Calculated properties

carbon interstitial near the interface of nitrided SiO2 on polar 4H-SiC surfaces, 5.4 Å into the 4H-SiC from interface 2, the C face, (000-1), of 4H-SiC against nitrided SiO2, bonded to 1 C + 2 Si at charge +2, bonded to 4 Si at charge -2 by r2SCAN (remark: one site in one model; the defect moves or rebonds away from this site; its depth differs with its charge; the same calculation in HSE06 missed its lab check) => effective correlation energy U (charge -1) 0.19 eV
amorphous In-Zn oxide (In:Zn = 2:1), Zn atom (bonded to 4 O; 2.51 Å from the defect) at two interstitial H from a split H2 (charge 0; as one H on metal and a hydroxyl; the metals nearest to either H are Zn at 1.8 Å, In at 2.0 Å, Zn at 2.5 Å, In at 2.6 Å and In at 2.6 Å) by r2SCAN (remark: not checked against measurements; a learned potential made the glass; with the core hole its sign may differ) => initial-state Zn 1s binding-energy shift (relative to its element's mean in the defect-free film) 0.74 eV, initial-state Zn 1s binding-energy shift (relative to the same atom without the defect) 0.43 eV
reaction Al(CH3)2Cl* → Al(CH3)Cl* + CH3* on Al/Ni-terminated NiAl(110) precovered with 2.4 dmap per nm², 1.64 nm² cell, dmap: 1-dimethylamino-2-propoxide by harmonic transition-state theory on rev-vdW-DF2 (remark: this method missed its lab check on clean surfaces' barriers; the layer has a lower arrangement that the search missed; the barrier may be too high, as the path starts above the reactants' lowest state; the layer rearranges into a higher form than its reference, and a lower one may exist; may be too fast, as any rise to the separated fragments isn't counted) => log10 of the forward rate constant in s⁻¹ (200 °C) 9.1, log10 of the forward rate constant in s⁻¹ (300 °C) 9.7, log10 of the forward rate constant in s⁻¹ (400 °C) 10.1
uncovered (0001) face of ruthenium, C atom (in C3H9Si; bonded to 3 H and Si) of the adsorbed product of the step SiMe3(NMe2) → SiMe3* + NMe2*, areal coverage of 0.99 per square nanometer by r²SCAN ΔSCF on r²SCAN+rVV10 geometries (remark: not checked against measurements; the product may have lower forms) => core-level C 1s binding-energy shift (relative to C bonded to 3 H and Si in gaseous SiMe3(NMe2), after adding the adsorbate-free surface's work function) -0.94 eV, initial-state part of the C 1s shift (relative to C bonded to 3 H and Si in gaseous SiMe3(NMe2), after adding the adsorbate-free surface's work function) 1.28 eV, final-state (screening) part of the C 1s shift (relative to C bonded to 3 H and Si in gaseous SiMe3(NMe2), after adding the adsorbate-free surface's work function) -2.22 eV
the reaction Rh(Me-amd)(CO)2* + O* → Rh(Me-amd)(CO)* + CO2* on Rh(111), Me-amd: N,N'-dimethylacetamidinate by harmonic transition-state theory on rev-vdW-DF2 (remark: this method missed its lab check on barriers; a ligand is bound by another atom than usual; the saddle is only one stage's, and another may be higher; DFT didn't follow the whole path) => log10 of the forward rate constant in s⁻¹ (200 °C, per site at unit coverages) -3.4, log10 of the forward rate constant in s⁻¹ (300 °C, per site at unit coverages) -0.4, log10 of the forward rate constant in s⁻¹ (400 °C, per site at unit coverages) 1.7
Ge(111) surface with H termination, reaction GeCl4(g) + H* → GeCl3* + HCl(g) (exchange with a surface group; the two bonds swap partners) at a surface Ge atom, in-plane supercell area 1.25 nm² by r²SCAN+rVV10 (remark: not checked against measurements) => reaction energy (from the separated reactants to the separated products) -0.39 eV
clean c-TaN(100) with a distorted structure, surface Ta atom (bonded to 5 N, and to 2 C of the adsorbate; 0.7 Å below the adsorbate-free surface's top heavy atom) beside intact adsorbed CoCp2, areal coverage of 0.65 per square nanometer by r²SCAN on r²SCAN+rVV10 geometries (remark: the thin slab distorts; the surface is metastable, as it has a lower form; partly dissociated, with a bond stretched by over 18%) => Bader charge of Ta (ground state) 1.87 e, Bader charge of Ta (with the core hole, counting its charge) 1.36 e
NH2/H-terminated AlN(10-10) (one NH2 on each top-layer Al, one H on each top-layer N), surface N atom (bonded to 2 H and Al, and to Si of the adsorbate; 0.1 Å above the adsorbate-free surface's top heavy atom; one of 2 alike) beside intact adsorbed SiCl4, areal coverage of 1.08 per square nanometer by r²SCAN ΔSCF on r²SCAN+rVV10 geometries (remark: its lab check passed, but had no case like this) => core-level N 1s binding energy (from the vacuum level of the adsorbate-free surface, calibrated to one measured line) 403.08 eV, core-level N 1s binding-energy shift (relative to the substrate's own line) 2.21 eV, initial-state part of the N 1s shift (relative to the substrate's own line) 1.34 eV, final-state (screening) part of the N 1s shift (relative to the substrate's own line) 0.87 eV
an O vacancy near the interface of amorphous Y2O3 on amorphous SiO2, 3.0 Å into the amorphous SiO2 from interface 1, at a site bonded to 2 Si by HSE06 (remark: one site in one model) => net spin moment (charge state +1) 1 μB, shortest distance across the vacancy, Si-Si (charge state +1) 2.69 Å, largest Hirshfeld spin of one atom, on Si (charge state +1) 0.29 μB
third transition state in the aqueous cleavage of the Si-Si bond of SiHF-Si on an edge of a ten-atom cage cut from silicon and capped with H, as on a (100) face (a cluster model of silicon) by NH2O⁻, 3 further explicit waters, etchant at 1 mol/L, associative path; at this point: Si-Si breaks by B3LYP-D4/C-PCM => Si-Si distance (bond to the leaving group) 2.672 Å, magnitude of the imaginary frequency 102 cm-1
Ti2AlN [P63/mmc], Pd on Ti's site by PBEsol on r²SCAN geometries (remark: not checked against measurements) => solution energy (against bulk Pd and bulk Ti) 2.18 eV
the reaction Ir(EtCp)(chd)* + O* → Ir(cyclo[C(CHCH3)CHCHCHCH])(chd)* + OH* on Ir(111) precovered with 7.4 O per nm², 1.61 nm² cell, chd: 1,3-cyclohexadiene by rev-vdW-DF2 (remark: this method missed its lab check on clean surfaces' barriers; it binds differently on the clean surface; the clean surface's cell may differ in width) => energy of the transition state less that on the clean surface, both relative to the gas 0.43 eV
a-GaZnO (Ga:Zn = 2:1), O atom (neighbours Ga at 1.87 Å (which has 4 O), Ga at 1.89 Å (4 O), Ga at 2.15 Å (5 O)), melt-quench model no. 5, without defects by r2SCAN (remark: not checked against measurements; a learned potential made the glass) => initial-state O 1s binding-energy shift (relative to its element's mean in the defect-free film) 0.01 eV
a-InZnO (In:Zn = 1:1), In atom (bonded to 6 O at 2.14 to 2.28 Å), melt-quench model no. 7, without defects by r2SCAN (remark: such values missed their lab check, which had only other elements; a learned potential made the glass) => quadrupole coupling C_Q of ¹¹⁵In 124 MHz, field-gradient asymmetry η 0.19
vacuum-separated ZrO2 (001) slab containing 6 cation layers and constructed from the monoclinic structure (space group P21/c), 2×1 supercell, non-passivated, 1 Be_Zr and 1 V_O in each 54 Å² cell, dopants placed in the interior (middle) layers by LDA on r²SCAN+rVV10 geometries (remark: not checked against measurements; the doped film is only metastable) => solution energy (taking up wurtzite BeO and giving off monoclinic ZrO2) 2.505 eV per Be, magnitude of the change on doping in the vacuum-level step 0.24 eV
(0001) face of hexagonal-phase La2O3 after hydroxylation, with OH at an areal density of 10.0 nm⁻², surface O atom (bonded to 2 H and 2 La; donating 2 H bonds to O; 0.3 Å above the adsorbate-free surface's top heavy atom) beside reacted HBr (split into Br (on La) and H (on O)), areal coverage of 0.83 per square nanometer by r²SCAN ΔSCF on r²SCAN+rVV10 geometries (remark: its lab check passed, but had no case like this; one of several forms of this termination; the surface is metastable, as it has a lower form; the substrate's O line converged slowly; other products may be lower; a little less sure, as it converged slowly) => core-level O 1s binding-energy shift (relative to the substrate's own line) 4.11 eV, final-state (screening) part of the O 1s shift (relative to the substrate's own line) 1.98 eV
CuAu-I ordered InGaAs2 [P-4m2], tellurium dopant on an arsenic site, In and Ga in alternate (001) planes (the real alloy is mostly random), charge +1, atom: As with 2 Ga at 2.48 Å and 2 In at 2.61 to 2.64 Å, 4.2 Å from the defect by PBEsol ΔSCF on r²SCAN geometries (remark: such values missed their lab check; one k-point can split like atoms by about 0.3 eV) => core-level As 3d binding-energy shift (relative to the perfect crystal) 0.24 eV
silanol-terminated SiO2 (α-cristobalite, (101) face) with 4.9 single ≡Si–OH sites per nm², F atom (bonded to Ta; F-Ta 1.87 Å; one of 4 alike) of intact adsorbed TaF5, areal coverage of 0.61 per square nanometer by r²SCAN ΔSCF on r²SCAN+rVV10 geometries (remark: not checked against measurements) => core-level F 1s binding-energy shift (relative to F bonded to Ta in gaseous TaF5, a mean over 5 such atoms) -1.50 eV, initial-state part of the F 1s shift (relative to F bonded to Ta in gaseous TaF5, a mean over 5 such atoms) -0.72 eV, final-state (screening) part of the F 1s shift (relative to F bonded to Ta in gaseous TaF5, a mean over 5 such atoms) -0.78 eV
clean β-Si3N4(0001) surface, I atom (bonded to Si of the surface) of reacted SiH2I2 (split into H2ISi (on N and Si) and I (on Si)), areal coverage of 0.67 per square nanometer by HSE06 ΔSCF on r²SCAN+rVV10 geometries (remark: its lab check passed, but had no case like this; the surface is metastable, as it has a lower form; other products may be lower) => core-level I 3d5/2 binding energy (from the vacuum level of the adsorbate-free surface, calibrated to one measured line) 625.43 eV
W [Im-3m], ordered alloy with copper at a site fraction x = 1/16 on the tungsten sublattice, uncharged W15Cu ordered cell, symmetry Pm-3m, pulled along [100] under uniaxial stress by r2SCAN (remark: not checked against measurements; earlier instabilities weren't tested) => ideal tensile strength (first peak of the true stress) 25.4 GPa, engineering tensile strain at the peak stress 13.8 %, change in the ideal tensile strength from the pure host's -21.3 %
wurtzite ZnO [P63mc], Au migration by the interstitial mechanism, path: the lowest for long-range travel, charge +1 by PBEsol (remark: a rival form or path lies close; not checked against measurements) => migration volume (positive if pressure raises the barrier) -0.1 Å³, slope of the migration barrier with tensile biaxial strain in the (001) plane -37 meV/%, slope of the migration barrier with tensile strain under uniaxial stress along [100] (minimum over orientations) -23 meV/%, slope of the migration barrier with tensile strain under uniaxial stress along [100] (maximum over orientations) 2 meV/%
the aqueous cleavage of the Ge-O bond of Ge(GeH3)3-OGeH3 (a cluster model of germanium's native oxide) by F⁻, 3 further explicit waters, etchant at 1 mol/L, associative path by ωB97M-V/C-PCM//B3LYP-D4 (remark: this method missed its lab check; the change with temperature is unreliable; rough, as its top isn't a saddle) => log10 of the Eyring rate per bond in s⁻¹ (80 °C, 1 mol/L of etchant) -1.3
anatase TiO2 supercell of 12 formula units with 4 Mg and 8 Ta substituting for Ti, stress-free P-1 cell, most stable atomic arrangement found, axes from the ideal anatase unit cell (a ≤ b) by LDA (remark: the same calculation in r2SCAN+rVV10 missed its lab check) => soft-mode share of the ionic permittivity along c 0.39
transfer of one chlorine atom from SiHCl3* to the surface, leaving SiHCl2*, on NiSi(111) (Ni/Si-terminated, 1.7 preadsorbed CH2CHCH2/nm²), slab cell with a surface area of 1.16 nm² by r²SCAN+rVV10//rev-vdW-DF2 (remark: the same calculation in rev-vdW-DF2 missed its lab check on clean surfaces' barriers; any barrier to entering the layer is left out; the saddle is mainly another motion than the bond's breaking) => energy of the transition state relative to the gas-phase reactant -0.30 eV